First-principles data

Compound & Symmetry & Functional & Electron effective mass [m_e] \\
\hline
RbKPdCl₄ & Pmmm & r2SCAN+rVV10 & 1.20 \\